First-principles data

Task: estimate the BEEF-vdW on rescaled rev-vdW-DF2 geometries result for Ga in place of one Si atom 0.6 Å below the Si-terminated hexagonal MoSi2(10-11) surface (remark: the same calculation in rev-vdW-DF2 missed its lab check on pure metals).
Answer: Ga-on-Si defect formation energy E_f (chemical potentials: gas-phase GaH₃ − 3/2 H₂ for Ga, elemental solid for Si) -1.39 eV and impurity segregation energy, E(this site) − E(same site type 4.5 Å deep) -0.63 eV

Q: What does rev-vdW-DF2//r2SCAN+rVV10 give for thiophene adsorbed on SiOCH, modeled as methylated amorphous SiO₂ with 2.8 Si-CH₃ and 1.4 OH per nm² (slab cell with a surface area of 1.45 nm²) (remark: not checked against measurements; one patch of a glass that a learned potential made; the slab may have a lower form)?
A: The adsorption energy for molecular (undissociated) adsorption, negative if favorable is -0.51 eV.

Task: estimate the rev-vdW-DF2 with spin-orbit coupling result for 4 ML WSe₂ with layer sequence (AbA)(BcB)(AbA)(BaB) (sites labeled bottom to top, uppercase for anions and lowercase for cations) (remark: not checked against measurements).
Answer: wavefunction weight on layer 1 from the bottom at the conduction band edge E_c 16 %, wavefunction weight on layer 2 from the bottom at the conduction band edge E_c 30 %, wavefunction weight on layer 3 from the bottom at the conduction band edge E_c 43 % and wavefunction weight on layer 4 from the bottom at the conduction band edge E_c 11 %

Q: What does TASK on r2SCAN geometries give for In2O3 (Ia-3) with H on 2.08% of the O sites (9.5×10²⁰ cm⁻³) (periodic array of neutral dopants, at the undoped r2SCAN lattice, no spin-orbit coupling) (remark: the same calculation in HSE06 missed its lab check)?
A: The Fermi level position with respect to the valence band edge (E_F − E_v) is 3.784 eV, the increase in the optical absorption threshold energy is 1.130 eV, the m*_e,opt is 0.445 m_0 and the ω_p (unscreened) is 1.72 eV.